Q: What does r2SCAN+rVV10 give for a 3-layer-thick WS2 film with an AbA–CaC–AcA stacking pattern (stacking listed bottom to top, anions in uppercase) (remark: not checked against measurements)?
A: The average electrostatic potential at the atoms of layer 2 relative to those of layer 1 (layers numbered from the bottom) is 60.3 mV, the number of electrons transferred per unit area from layer 1 to layer 2 above it is -1.74 ×10¹² cm⁻², the average electrostatic potential at the atoms of layer 3 relative to those of layer 2 (layers numbered from the bottom) is -6.9 mV and the number of electrons transferred per unit area from layer 2 to layer 3 above it is 0.07 ×10¹² cm⁻².

Q: What does HSE06 on r2SCAN+rVV10 geometries give for few-layer MoS2 (5 layers, stacked AbA BaB AbA BaB AbA) (stacking listed bottom to top, anions in uppercase) (remark: not checked against measurements)?
A: The average electrostatic potential at the atoms of layer 2 relative to those of layer 1 (layers numbered from the bottom) is 6.5 mV, the average electrostatic potential at the atoms of layer 3 relative to those of layer 2 (layers numbered from the bottom) is 0.1 mV, the average electrostatic potential at the atoms of layer 4 relative to those of layer 3 (layers numbered from the bottom) is -0.1 mV and the average electrostatic potential at the atoms of layer 5 relative to those of layer 4 (layers numbered from the bottom) is -6.5 mV.

Task: estimate the HSE06 on r2SCAN+rVV10 geometries result for 6-layer WSe2 with AbA BcB AbA BcB AbA BcB stacking (stacking listed bottom to top, anions in uppercase) (remark: not checked against measurements).
Answer: average electrostatic potential at the atoms of layer 2 relative to those of layer 1 (layers numbered from the bottom) -36.2 mV, average electrostatic potential at the atoms of layer 3 relative to those of layer 2 (layers numbered from the bottom) 44.7 mV, average electrostatic potential at the atoms of layer 4 relative to those of layer 3 (layers numbered from the bottom) -44.5 mV, average electrostatic potential at the atoms of layer 5 relative to those of layer 4 (layers numbered from the bottom) 44.1 mV and average electrostatic potential at the atoms of layer 6 relative to those of layer 5 (layers numbered from the bottom) -51.6 mV